Calculated properties

DFT (LDA) predicts that TiVO3 (space group R3c) (remark: not the ground state) has a formation energy of -2.96 eV atom⁻¹.
r2SCAN+D3(BJ) predicts that In6P2As3Sb (space group Cm) (remark: doubtful: it includes the strain energy of another functional's geometry) has a formation energy of -0.33 eV atom⁻¹.
TPSS predicts that scotlandite (PbSO3) (remark: doubtful: it includes the strain energy of another functional's geometry) has a formation energy of -1.26 eV atom⁻¹. In the lab, PbSO3 (phase not stated) shows a formation enthalpy of -669.9 kJ/mol (298 K).
DFT (LDA) predicts that AgTaO3 (space group R-3c) has a formation energy of -2.38 eV atom⁻¹.
DFT (LDA) predicts that PbSnF2I2 (space group P4mm) has a formation energy of -1.69 eV atom⁻¹.
RPBE predicts that Nb3AlN4 (space group P-6m2) (remark: doubtful: it includes the strain energy of another functional's geometry) has a formation energy of -1.03 eV atom⁻¹.
DFT-PBE gives ordered NaTa0.5Nb0.5O3 (space group P4/mmm) (remark: doubtful: it includes the strain energy of another functional's geometry) a formation energy of -2.55 eV atom⁻¹.
MACE-MPA-0 (machine-learned potential) gives ordered Ba0.5Sr0.5PbO3 (space group P4/mmm) a formation energy of -1.80 eV atom⁻¹.
DFT-PBE gives a two-dimensional structure of ordered Sn0.5Ge0.5Bi2Se2Te2 (remark: doubtful: it includes the strain energy of another functional's geometry) a formation energy of -0.22 eV atom⁻¹.
PBE+D3(BJ) gives AsNbS4 (space group I-4) a formation energy of -0.41 eV atom⁻¹.
optB88-vdW gives WReTe4 (space group Pm) a formation energy of 0.00 eV atom⁻¹.
DFT (LDA) gives FePt2Ni (space group Cmmm) a formation energy of -0.15 eV atom⁻¹.